{"compound": "additional F atom in a-TaC", "system": "one cell, migration-limiting saddle on the easiest endless route, neighbours Ta 1.97 Å, Ta 2.12 Å, C 2.15 Å, zero-point energy not included", "method": "PBEsol on rescaled r2SCAN geometries", "remark": "not checked against measurements; a site's energy may be too low, if the glass itself settled; a most stable site has a host atom moved to another place, and a lower one may have been missed; an unconverged hop may be higher; for H in metallic glasses such barriers are mostly above the measured ones; a learned potential made the glass", "activation energy of diffusion [eV]": 3.74}
{"compound": "an extra C atom in amorphous W64B20N16", "system": "mean over cells, without zero-point energy", "method": "r2SCAN", "remark": "not checked against measurements; a cell of the glass isn't fully settled; the settled glass's own saddles weren't calculated, which makes the barrier unsure; an unconverged hop may be higher; a site's energy may be too low, if the glass itself settled; a most stable site has a host atom moved to another place, and a lower one may have been missed; for H in metallic glasses such barriers are mostly above the measured ones; a learned potential made the glass", "activation energy of diffusion [eV]": 2.73}
{"compound": "additional Cl atom in a-TiSi", "system": "in one cell, at the highest saddle of the easiest endless path, with nearby atoms Ti 2.27, Ti 2.32, Ti 2.34, Ti 2.51, Si 2.60 Å away, without zero-point energy", "method": "PBEsol on rescaled r2SCAN geometries", "remark": "not checked against measurements; a site's energy may be too low, if the glass itself settled; a most stable site has a host atom moved to another place, and a lower one may have been missed; for H in metallic glasses such barriers are mostly above the measured ones; a learned potential made the glass", "activation energy of diffusion [eV]": 2.83}
{"compound": "additional O atom in a-Ta50C25N25", "system": "single cell, highest saddle point on the lowest-barrier percolation path, Ta neighbors at 1.92, 2.01 and 2.09 Å, no ZPE correction", "method": "r2SCAN", "remark": "not checked against measurements; a saddle's energy may be too low, if the glass itself settled; a most stable site has a host atom moved to another place, and a lower one may have been missed; for H in metallic glasses such barriers are mostly above the measured ones; a learned potential made the glass", "activation energy of diffusion [eV]": 2.93}
{"compound": "additional O atom in a-Zr41Si11N48", "system": "averaged over supercells, no ZPE correction", "method": "RPBE on rescaled r2SCAN geometries", "remark": "not checked against measurements; a most stable site has a host atom moved to another place, and a lower one may have been missed; the glass itself settled at a site, which makes this unsure; leaves out a cell with no converged saddle; for H in metallic glasses such barriers are mostly above the measured ones; a learned potential made the glass", "activation energy of diffusion [eV]": 2.39}